KPt2S3 in R-3m / r2SCAN+rVV10 / magnetization M: 0.00 μB/atom
K<sub>3</sub>NaSn<sub>4</sub>S<sub>6</sub> in No. 8 / r2SCAN+rVV10 / magnetization M: 0.00 μB/atom
Ra<sub>2</sub>ZrSi<sub>2</sub>O<sub>8</sub> in No. 147 / DFT-r2SCAN / magnetization M: 0.00 μB/atom
Re2C in R3m / vdW-DF-cx / magnetization M: 0.00 μB/atom
vanadium(V) oxide in No. 43 / DFT-r2SCAN / magnetization M: 0.00 μB/atom
sodium metaphosphate in No. 14 / DFT-r2SCAN / magnetization M: 0.00 μB/atom
Hg<sub>2</sub>Ga<sub>3</sub> in No. 220 / DFT-r2SCAN / magnetization M: 0.00 μB/atom
BaHg3Ti4O12 in Im-3 / r2SCANh / magnetization M: 0.00 μB/atom